With DFT-PBEsol, we obtain for CoPd2 [Immm, no. 71] (spin spiral, turn angle 90°) (remark: doubtful) an energy relative to the parallel start of 61.63 meV per Co atom.